First-principles data

* AsCaPRb₂Sr (space group No. 6), 2/2 SL: GGA-PBEsol E_f -0.77 eV/atom
* sodium lithium calcium chloride NaLiCa₂Cl₆ (space group No. 146), 1/1 SL: GGA-PBEsol V/N 24.3 Å³ per atom